Simulation summary

| compound | system | functional | net magnetization [Bohr magnetons per atom] |
|---|---|---|---|
| Ti2NiAl3 | (10-10)-oriented film, film thickness ~9 Å, plane indexed on the ordered lattice | HSE12 | 0.48 |